Simulation summary

Task: estimate the PW91 result for a sheet of InTe (indium monotelluride) (ε_biax = +2% in plane) (remark: without LO-TO splitting).
Answer: top zone-centre optical mode 191 cm-1

Task: estimate the PW91 result for HfTiO4 in P-421m.
Answer: direction-averaged hole mass mh (harmonic mean) 2.620 m_0

Task: estimate the rev-vdW-DF2 result for hexagonal ZrSeTe in P6̄m2 (lattice fixed to that of MoSeTe).
Answer: average nearest-neighbour interatomic distance 2.773 angstrom and ⟨d⟩ from the Zr site to its 6 NNs 2.773 angstrom

Task: estimate the DFT (PBE) result for orthorhombic ordered W₀.₅Mo₀.₅Si₂ in Cmmm.
Answer: V/N 13.6 Å³/atom

Q: What does SevenNet-l3i5 (machine-learned potential) give for orthorhombic FeCo₆ in Cmcm?
A: The V/N is 11.5 Å³/atom.

Task: estimate the PBE+D3(BJ) result for monoclinic Zn₂InAl₃O₈ in Cm (remark: doubtful).
Answer: direction-averaged hole mass mh (harmonic mean) 2.079 m_0

Q: What does DFT-LDA give for CuAu-I ordered In₀.₅Ga₀.₅As (remark: doubtful)?
A: The C13 is 49.72 GPa, the C33 is 97.68 GPa and the C44 is 43.75 GPa.

Q: What does DFT (PBE) give for trigonal IrPd in P3̄m1?
A: The ρ is 16.70 g/cm³, the average nearest-neighbour interatomic distance is 2.731 angstrom, the unit-cell edge length a is 2.756 angstrom, the length of lattice vector c is 13.54 angstrom and the ⟨d⟩ from the Ir site to its 12 NNs is 2.742 angstrom.

Q: What does SCAN give for MAB phase Mo2AlB2 in Cmmm?
A: The mean density of states in a window of roughly ±0.2 eV centred on EF is 0.390 states/eV per atom.

Q: What does rigid-ion Morse (force field) give for cubic Ba₇CaZr₈O₂₄ in Pm3̄m?
A: The isotropic shear modulus μ (Hill approximation) is 102.0 GPa, the Hill-averaged Young's modulus is 257.7 GPa, the C11 is 378.2 GPa, the C12 is 82.44 GPa and the C44 is 79.28 GPa.

Task: estimate the PET-OMat-S (machine-learned potential) result for a sheet of Bi₃SbTe₆ (ε_biax = +0.8% in plane).
Answer: elastic strain energy 0.824 meV atom⁻¹ and avg. in-plane σ2D (tension > 0) 0.479 N/m

Q: What does PET-OMat-S (machine-learned potential) give for LaBiAl2O6 in R32?
A: The V/N is 11.1 Å³/atom.

Q: What does r2SCAN+rVV10 give for trigonal VSnSe₄ in P3̄m1 ((0001) in-plane biaxial strain of -3.6%)?
A: The calculated energy gap is 0.00 eV.

Task: estimate the HSE06@PBE result for tetragonal Rb₂Mg₂SbBi in P4mm (-2% [001] uniaxial strain).
Answer: calculated minimum vertical band gap 1.349 eV

Q: What does DFT (PBE) give for hexagonal Mn₃Sn in P6₃/mmc (AFM, alternating (0001) planes) (remark: doubtful: it includes the strain energy of another functional's geometry)?
A: The ΔE vs. FM start is -41.00 meV per Mn atom.

Q: What does DFT (PBEsol) give for trigonal SnCSi in P3m1?
A: The V/N is 18.0 Å³/atom.